DFT results

According to HSE, In4TeS3 in Pm has a theoretical electronic band gap of 1.02 eV. According to r²SCAN, a (110) surface slab of Ti$_4$RhAg (about 8 Å thick, with Cu for the outermost Rh) has a net magnetic moment μ of 0.37 Bohr magnetons per atom. At the WC level, LaMoCuAl5 in C2 shows a density of states within about 0.4 eV of the Fermi energy of 0.512 states/eV per atom. According to r²SCAN, the (110) surface of Ba5AgZn4 in P4/mmm (5.7 Å film) has a density of states within about 0.2 eV of the Fermi energy of 1.044 states/eV per atom.